tantalum oxynitride in C2/m, As interstitial by the study of a defect (r2SCAN, against HSE06's band edges) → E_f(defect) at EF = (EV + EC)/2 for the most favorable chemical potentials 1.05 eV, ΔEf of the interstitial (EF at mid-gap, μ of the pure element) 1.05 eV
ordered Zr0.75Ti0.25O2 in I-42m, Mg interstitial by the study of a defect (r2SCAN, against HSE06's band edges) → E_f(defect) at EF = (EV + EC)/2 for the most favorable chemical potentials 0.78 eV, ΔEf of the interstitial (EF at mid-gap, μ of the pure element) -1.51 eV
ordered AgGaSe0.5S1.5 in C2, substitutional As impurity at the S site by the study of a defect (r2SCAN, against HSE06's band edges) → E_f(defect) at EF = (EV + EC)/2 for the most favorable chemical potentials 0.92 eV, defect formation energy at mid-gap on the lowest-energy site under the most favorable growth conditions 0.92 eV
ordered CuIn0.5Al0.5Te2 in I-4, substitutional Hg impurity at the Al site by the study of a defect (r2SCAN+rVV10, against HSE06's band edges) → E_f(defect) at EF = (EV + EC)/2 for the most favorable chemical potentials -0.14 eV
CdInPS in R3m, P-on-S antisite by the study of a defect (r2SCAN+rVV10, against HSE06's band edges) → E_f(defect) at EF = (EV + EC)/2 for the most favorable chemical potentials 0.59 eV
indium monosulfide in Pnnm, substitutional Ni impurity at the In site by the study of a defect (r2SCAN, against HSE06's band edges) → E_f(defect) at EF = (EV + EC)/2 for the most favorable chemical potentials 1.72 eV
In2O5Sn in Pnma, Zn interstitial by the study of a defect (r2SCAN, against HSE06's band edges) → E_f(defect) at EF = (EV + EC)/2 for the most favorable chemical potentials -1.28 eV, ΔEf of the interstitial (EF at mid-gap, μ of the pure element) -1.75 eV
mullite-type Al4Bi2O9, substitutional Fe impurity at the Bi site by the study of a defect (r2SCAN, against HSE06's band edges) → E_f(defect) at EF = (EV + EC)/2 for the most favorable chemical potentials 1.47 eV
Ca2O4Zr in Pbam, substitutional Y impurity at the Ca site by the study of a defect (r2SCAN, against HSE06's band edges, with one trapped carrier's self-interaction removed) → E_f(defect) at EF = (EV + EC)/2 for the most favorable chemical potentials -1.57 eV
As4BeCdGe2 in I-4, As interstitial by the study of a defect (r2SCAN, against HSE06's band edges) → E_f(defect) at EF = (EV + EC)/2 for the most favorable chemical potentials 2.56 eV, ΔEf of the interstitial (EF at mid-gap, μ of the pure element) 2.54 eV
rock-salt magnesium selenide in Fm-3m, substitutional Tl impurity at the Mg site by the study of a defect (r2SCAN, against HSE06's band edges) → E_f(defect) at EF = (EV + EC)/2 for the most favorable chemical potentials 1.10 eV
ordered In1.5Ga0.5O3 in R-3, F interstitial by the study of a defect (r2SCAN, against HSE06's band edges) → E_f(defect) at EF = (EV + EC)/2 for the most favorable chemical potentials 2.01 eV, ΔEf of the interstitial (EF at mid-gap, μ of the pure element) -0.83 eV
As3Ga2In in Cc, substitutional Be impurity at the Ga site by the study of a defect (r2SCAN+rVV10, against HSE06's band edges) → E_f(defect) at EF = (EV + EC)/2 for the most favorable chemical potentials -0.03 eV, defect formation energy at mid-gap on the lowest-energy site under the most favorable growth conditions -0.03 eV
Y3InO6 in R-3, interstitial Al by the study of a defect (r2SCAN, against HSE06's band edges) → E_f(defect) at EF = (EV + EC)/2 for the most favorable chemical potentials 2.87 eV, ΔEf of the interstitial (EF at mid-gap, μ of the pure element) -1.05 eV
Cu2HgGeTeS3 in Cm, Fe on Cu's site by the study of a defect (r2SCAN, against HSE06's band edges) → E_f(defect) at EF = (EV + EC)/2 for the most favorable chemical potentials 0.37 eV
Hg3S2Se in Cc, Zn interstitial by the study of a defect (r2SCAN+rVV10, against HSE06's band edges) → E_f(defect) at EF = (EV + EC)/2 for the most favorable chemical potentials 0.23 eV, ΔEf of the interstitial (EF at mid-gap, μ of the pure element) -1.23 eV
ordered MgSe0.5S0.5 in P-4m2, O interstitial by the study of a defect (r2SCAN, against HSE06's band edges, with one trapped carrier's self-interaction removed) → E_f(defect) at EF = (EV + EC)/2 for the most favorable chemical potentials 1.95 eV, ΔEf of the interstitial (EF at mid-gap, μ of the pure element) -1.09 eV
barium tetragermanate-type BaO9Si4 in P321, Be interstitial by the study of a defect (r2SCAN, against HSE06's band edges, with one trapped carrier's self-interaction removed) → E_f(defect) at EF = (EV + EC)/2 for the most favorable chemical potentials 0.95 eV, ΔEf of the interstitial (EF at mid-gap, μ of the pure element) -0.76 eV
CdZn4Te4Se in Imm2, Al on Zn's site by the study of a defect (r2SCAN+rVV10, against HSE06's band edges) → E_f(defect) at EF = (EV + EC)/2 for the most favorable chemical potentials 0.25 eV
InScSe2 in R-3m, substitutional Sb impurity at the Se site by the study of a defect (r2SCAN+rVV10, against HSE06's band edges) → E_f(defect) at EF = (EV + EC)/2 for the most favorable chemical potentials 0.59 eV
Cu2HgS2SiTe2 in C2, F interstitial by the study of a defect (r2SCAN, against HSE06's band edges) → E_f(defect) at EF = (EV + EC)/2 for the most favorable chemical potentials 1.54 eV, ΔEf of the interstitial (EF at mid-gap, μ of the pure element) -2.62 eV
Mg2Cd2TeSe3 in C2, Sb on Se's site by the study of a defect (r2SCAN+rVV10, against HSE06's band edges, with one trapped carrier's self-interaction removed) → E_f(defect) at EF = (EV + EC)/2 for the most favorable chemical potentials 1.42 eV, defect formation energy at mid-gap on the lowest-energy site under the most favorable growth conditions 1.42 eV
AgGaMg2Te4 in I-42m, F interstitial by the study of a defect (r2SCAN+rVV10, against HSE06's band edges, with one trapped carrier's self-interaction removed) → E_f(defect) at EF = (EV + EC)/2 for the most favorable chemical potentials 0.99 eV, ΔEf of the interstitial (EF at mid-gap, μ of the pure element) -3.84 eV
S2Sc2Te in Immm, Li interstitial by the study of a defect (r2SCAN+rVV10, against HSE06's band edges) → E_f(defect) at EF = (EV + EC)/2 for the most favorable chemical potentials -0.19 eV, ΔEf of the interstitial (EF at mid-gap, μ of the pure element) -1.91 eV